First-principles data

Task: estimate the SevenNet-l3i5 (machine-learned potential) result for Li2RuBr6 (R-3) (remark: doubtful: it includes the strain energy of another functional's geometry).
Answer: formation energy from the elements -0.92 eV/atom

Q: What does r2SCAN give for Pd3PtCu4 (P4/mmm) (P4/mmm atomic arrangement with 50% mixed pairs)?
A: The V/N is 13.3 Å³/atom.

Q: What does HSE06+D3 give for LuHBrI (P3m1)?
A: The density is 6.635 g/cm3, the mean nearest-neighbour distance is 2.586 Å, the unit cell dimension a is 3.832 Å and the unit-cell edge length c is 30.13 Å.

Task: estimate the r2SCAN+D4 result for La2Te2S (R-3m) ((0001) biaxial strain, ε = +1.5%).
Answer: hole conductivity effective mass (directional harmonic mean) 1.487 m_0, strain energy per atom 3.042 meV atom⁻¹ and mean biaxial stress (tension positive) 0.902 GPa

Q: What does LAK give for RbTiSe2 (C2/c) (remark: doubtful: it includes the strain energy of another functional's geometry)?
A: The formation energy from the elements is -1.41 eV/atom.

Task: estimate the HISS result for Ag3Cu5 (Cm).
Answer: V/N 14.4 Å³/atom

Q: What does r2SCAN0 give for stannite silver zinc tin sulfide (pressurized to 6 GPa)?
A: The computed minimum direct energy gap is 2.449 eV.

Q: What does PBEsol give for TiRuRhAl (F-43m)?
A: The formation energy from the elements is -0.96 eV/atom.

Q: What does v2-sregTM give for Ir8Fe (I4/mmm)?
A: The net magnetization is 0.19 Bohr magnetons per atom.

Q: What does r2SCAN give for TaPd2Cu (P4/mmm) (on the lattice of TaAu2Cu)?
A: The mean nearest-neighbour distance is 2.752 Å and the mean distance d_avg of the 12 nearest atoms from the Pd site is 2.831 Å.

Q: What does rVV10 give for CH8N4O4Te (P-1) ((100) biaxial strain, ε = -1%) (remark: doubtful: the cell isn't fully relaxed)?
A: The V/N is 9.4 Å³/atom.

Q: What does r2SCAN give for ZrGe5P8 (I-4)?
A: The formation energy from the elements is 0.04 eV/atom.

Q: What does r2SCAN+D3(BJ) give for BrI (Cmcm) (unrelaxed symmetry: Cmcm)?
A: The V/N is 37.4 Å³/atom.

Task: estimate the r2SCAN result for In2Ga4AsPSb4 (Cm).
Answer: formation energy from the elements -0.21 eV/atom

Q: What does LDA+U give for Zr4TiS5 (C2/m)?
A: The DOS near E_F (about ±0.2 eV) is 0.515 states/eV per atom.

Task: estimate the HSE06+D3 result for Si2H4O2SSe (Pc).
Answer: density 2.304 g/cm3, mean nearest-neighbour distance 1.585 Å, unit cell dimension a 5.619 Å, length of lattice vector b 6.297 Å, unit-cell edge length c 8.663 Å and conventional-cell β 107.2 °

Q: What does PET-OMat-S (machine-learned potential) give for HfTi3CrC5 (R3m)?
A: The V/N is 10.3 Å³/atom.

Q: What does HSEsol give for FeCo10Ni (Pmm2) (pressurized to 10 GPa)?
A: The DOS near E_F (about ±0.4 eV) is 0.310 states/eV per atom, the spin polarization near the Fermi level is -37.02 % and the maximum local spin moment is 3.070 Bohr magnetons.

Task: estimate the LDA result for Ta4Nb2C3 (P3m1) (remark: doubtful: it includes the strain energy of another functional's geometry).
Answer: formation energy from the elements -0.59 eV/atom

Task: estimate the r2SCAN+rVV10 result for NbSn2S3Se3 (R3).
Answer: DOS near E_F (about ±0.2 eV) 0.225 states/eV per atom

Task: estimate the HSE06+BSE result for Ca2CdO3 (Immm).
Answer: n(589 nm) with excitonic effects 2.117

Task: estimate the HSE06 result for MgCdS2 (P4/mmm).
Answer: unit cell dimension a 3.778 Å, unit-cell edge length c 5.348 Å, density 4.368 g/cm3, mean nearest-neighbour distance 2.672 Å, shortest Mg–neighbor distance in the first coordination shell 2.672 Å and maximum first-shell Mg–neighbour separation r_max 2.674 Å

Q: What does v2-sregTM give for Nb2WMo4 (Fmm2)?
A: The DOS near E_F (about ±0.2 eV) is 0.553 states/eV per atom.

Q: What does MS-B86bl give for Y2Cr2C3 (C2/m) ((001) biaxial strain, ε = -1%)?
A: The DOS near E_F (about ±0.2 eV) is 0.594 states/eV per atom, the strain energy per atom is 2.182 meV atom⁻¹ and the mean biaxial stress (tension positive) is -2.644 GPa.

Q: What does PET-OMat-S (machine-learned potential) give for NaSr2Fe2N3 (C2/c) (-3% strain applied along the [100] axis)?
A: The V/N is 16.1 Å³/atom.

Q: What does SevenNet-0 (machine-learned potential) give for Ti2Ta2Nb2C3 (C2/m) ((001) biaxial strain, ε = -0.75%)?
A: The strain energy per atom is 1.654 meV atom⁻¹ and the mean biaxial stress (tension positive) is -2.551 GPa.

Task: estimate the r2SCAN result for NiCuAl4 (P3m1) ((10-10) biaxial strain, ε = -3%).
Answer: unit-cell edge length c 12.04 Å, density 4.773 g/cm3, mean nearest-neighbour distance 2.494 Å, shortest Ni–neighbor distance in the first coordination shell 2.411 Å, maximum first-shell Ni–neighbour separation r_max 2.814 Å and strain along the (10-10) plane normal 2.843 %

Task: estimate the r2SCAN result for In4Al3Sb2As5 (R3m) (-2.4% biaxial strain in (10-10), no Poisson relaxation).
Answer: mean nearest-neighbour distance 2.533 Å, shortest Al–neighbor distance in the first coordination shell 2.408 Å and maximum first-shell Al–neighbour separation r_max 2.624 Å

Task: estimate the PBEsol result for Pd9AuSn2 (P4/mmm).
Answer: bulk elastic modulus 184 GPa

Q: What does PBE0 give for Pb2CdSnSe4 (P3m1)?
A: The computed VBM–CBM gap is 2.00 eV.

Q: What does rSCAN give for alpha-SnO (P4/nmm) (-2.4% uniaxial strain along [110])?
A: The DOS near E_F (about ±0.2 eV) is 0.039 states/eV per atom.

Task: estimate the HSE06 result for In2WBr6 (Fm-3m) (remark: without LO-TO splitting).
Answer: highest Γ-point phonon frequency 313 cm-1